Simulation summary

At the LDA level, Nb4CS3 [P3m1] shows an enthalpy of formation of -0.92 eV atom⁻¹. According to SevenNet-l3i5 (machine-learned potential), ordered Mg0.5Zn0.5O [P3m1] has an enthalpy of formation of -2.04 eV atom⁻¹. At the r²SCAN+rVV10 level, MoTaSe3S [P3m1] (remark: doubtful: it includes the strain energy of another functional's geometry) shows an enthalpy of formation of -0.88 eV atom⁻¹. According to rVV10, Ag2ZnHgAs2S6 [P1] (remark: doubtful: it includes the strain energy of another functional's geometry) has an enthalpy of formation of -0.31 eV atom⁻¹. At the PBE level, CuFeRe2 [Pmm2] shows an enthalpy of formation of 0.22 eV atom⁻¹. At the PBE+D3(BJ) level, NbPI [P-6m2] shows an enthalpy of formation of -0.32 eV atom⁻¹. At the rev-vdW-DF2 level, Nb2SSe2Te [P3m1] shows an enthalpy of formation of -0.85 eV atom⁻¹. At the LDA level, ordered TaS0.25Se1.75 [P3m1] (remark: doubtful: it includes the strain energy of another functional's geometry) shows an enthalpy of formation of -0.89 eV atom⁻¹. At the r²SCAN level, Ti3NbSi4 [Pmmm] shows an enthalpy of formation of -0.48 eV atom⁻¹. At the PET-OMat-S (machine-learned potential) level, ReNiPt4Ga2 [R-3m] shows an enthalpy of formation of -0.10 eV atom⁻¹. According to PBEsol, NiPtRh2 [P3m1] has an enthalpy of formation of 0.06 eV atom⁻¹. According to PBE, Rb2WI6 [Fm-3m] has an enthalpy of formation of -0.80 eV atom⁻¹. According to LDA, 6H-GeC [P6_3mc] (initial structure: P63mc) has an enthalpy of formation of 0.42 eV atom⁻¹. At the SevenNet-l3i5 (machine-learned potential) level, FeCrTe2 [P-3m1] shows an enthalpy of formation of -0.02 eV atom⁻¹. According to PBEsol, MoWSe2Te2 [P3m1] (remark: doubtful: it includes the strain energy of another functional's geometry) has an enthalpy of formation of -0.37 eV atom⁻¹. At the MACE-MPA-0 (machine-learned potential) level, ordered Hf1.5Ti1.5C2 [P3m1] shows an enthalpy of formation of -0.72 eV atom⁻¹.